[r²SCAN-D4//ωB97X-D3(BJ)] O⁻ production by DEA to gas-phase VO(OH)2 with V(OH)2 as the neutral fragment (remark: not checked against measurements): thermochemical threshold energy at 0 K = 4.98 eV
[ωB97M-V//ωB97X-D3(BJ)] gas-phase dissociative ionization e⁻ + BH2(OtBu) → BH(OtBu) + H⁺ + 2 e⁻ (remark: not checked against measurements): thermochemical threshold energy at 0 K = 17.88 eV
[B2GP-PLYP-D3(BJ)//ωB97X-D3(BJ)] dissociative (e,2e) reaction of gas-phase AsOCl2 leading to neutral AsOCl and the Cl⁺ ion (remark: not checked against measurements): thermochemical threshold energy at 0 K = 13.92 eV
[r²SCAN-D4//ωB97X-D3(BJ)] dissociative electron ionisation of an isolated ReI5 molecule into ReI4⁺, atomic iodine and 2 outgoing electrons (remark: not checked against measurements): thermochemical threshold energy at 0 K = 8.65 eV